Simulation summary

Formula	Symmetry	Case	Theory	Result
rutile SnO2	P42/mnm	In on Sn's site next to N on O's site, charge +3, spin 1/2, about C1 symmetry	DD-PBE0 on HSE06 geometries	combined contribution of all indium atoms to the net spin magnetisation 0.02 electrons; combined contribution of all nitrogen atoms to the net spin magnetisation 0.60 electrons; combined contribution of all oxygen atoms to the net spin magnetisation 0.36 electrons; combined contribution of all tin atoms to the net spin magnetisation 0.02 electrons
bixbyite In2O3	Ia-3	Os on In's site, charge +2, spin 3/2, on the In site with 6 O at a mean 2.18 Å, about S6 symmetry	PBEsol on HSE06 geometries	combined contribution of all indium atoms to the net spin magnetisation 0.14 electrons; combined contribution of all oxygen atoms to the net spin magnetisation 1.01 electrons; combined contribution of all osmium atoms to the net spin magnetisation 1.85 electrons